DFT results

[GGA-PBEsol] Mg2TiSiO6 (R3), +1.2% uniaxial strain along [11-20] (remark: doubtful): hole mass (harmonic mean over directions) = 2.056 m_e
[HSE06+D3(BJ)] ordered AlP0.5As0.5 (R3m, No. 160): calculated band gap = 2.00 eV
[MACE-MPA-0 (machine-learned potential)] PbBi2SnO6 (R3, No. 146), +1% equibiaxial strain in (10-10): energy relative to the unstrained cell = -1.273 meV/atom, mean in-plane stress, positive in tension = -0.212 GPa
[r²SCAN] ordered ZnS0.5Se0.5 (P3m1, No. 156): volume = 21.1 Å³/atom
[GFN1-xTB (tight binding)] W4S3Se5 (P3m1), +3% biaxial strain in the (0001) plane, other dimensions held: energy relative to the unstrained cell = 20.97 meV/atom, mean in-plane stress, positive in tension = 5.858 GPa
[r²SCAN] Na2ReCl6 (Fm-3m, No. 225) (remark: doubtful): mean electron effective mass = 1.35 m_e
[rVV10] CdGePb2O4 (I4mm, No. 107) (remark: doubtful): hole mass (harmonic mean over directions) = 7.680 m_e
[GGA-PBEsol] ZrGeO4 (Cmmm): static dielectric constant = 24.4
[WC] fcc VH2: density of states within about 0.2 eV of the Fermi level = 0.463 states/eV per atom, mean Fermi velocity = 3.531 10⁵ m/s
[PBE+U] LiSrVO4 (Cmcm): net magnetic moment = 0.00 μB/atom
[GGA-PBE] Pb3STe2 (I4/mmm, No. 139), -1.6% equibiaxial strain in (001): energy relative to the unstrained cell = 6.266 meV/atom, mean in-plane stress, positive in tension = -1.969 GPa
[SevenNet-0 (machine-learned potential)] chalcopyrite MgSiAs2: bulk modulus = 59 GPa
[GGA-PBEsol] PbSb2Te4, sheet: mean in-plane Young's modulus of the sheet = 76.54 N/m
[GGA-PBEsol] Cd2HgSe3 (I-4m2): volume = 28.5 Å³/atom
[GGA-PBEsol] Cd2LaSbO6 (R-3, No. 148): volume = 14.0 Å³/atom
[GW (G₀W₀@PBE)] BeZnO2 (P3m1, No. 156), under biaxial strain of +1.5% in the (0001) plane, other dimensions fixed: calculated band gap = 4.03 eV